Calculated properties

Sc2SbTe (R-3m); DFT (PBEsol); mean atomic volume: 25 Å^3/atom
SrMo2Si2C (P4/mmm); r2SCAN meta-GGA; electrical resistivity at 300 K: 40 uOhm cm
SnSi (Amm2); HSE06 hybrid DFT; computed band-gap energy: 0.6 eV
Zn2Al (C2/m); optB88-vdW; computed band-gap energy: 0.0 eV
Ca2Co3Zn (R-3m); HSE06 hybrid DFT; total magnetic moment per atom: 0.8 μ_B/atom
KIF2 (P63/mmc), under biaxial strain of -1.5% in the (10-10) plane; DFT (PBEsol); minimum optical phonon frequency ω_min at the Γ point (imaginary modes negative): -35.38 cm⁻¹
RbLiZnO2 (P3m1); DFT (PBEsol); ΔH_f: -1.5 eV atom⁻¹
Fe3GaSb2 (P6/mmm); HSE12; computed band-gap energy: 0.0 eV
Cu2O (Pn-3m), +3% uniaxial strain along [110]; r2SCAN meta-GGA; minimum optical phonon frequency ω_min at the Γ point (imaginary modes negative): 70.39 cm⁻¹
MoCr2Al (Fm-3m); AM05; ΔH_f: 0.0 eV atom⁻¹
CdZn4Se4Te (Cm); DFT-LDA; mean atomic volume: 24 Å^3/atom
Zn4HgO5 (I4/m); DFT-LDA; D(E) averaged from about 0.2 eV below to about 0.2 eV above E_F: 0.099 states/eV per atom
SnGe5C2 (R3m); DFT (PBEsol); mean atomic volume: 19 Å^3/atom
Ti3Co2Ga3 (P-62m); HSE06 hybrid DFT; D(E) averaged from about 0.2 eV below to about 0.2 eV above E_F: 0.190 states/eV per atom; G_VRH: 94.42 GPa; VRH Young's modulus: 236.0 GPa; single-crystal elastic constant C11: 273.8 GPa; single-crystal elastic constant C12: 117.4 GPa; single-crystal elastic constant C13: 87.18 GPa
HfRhPtAu (Pmmm); MS-B86bl; D(E) averaged from about 0.2 eV below to about 0.2 eV above E_F: 0.078 states/eV per atom
Na2YInO4 (P2/m); DFT (PBEsol); ΔH_f: -2.2 eV atom⁻¹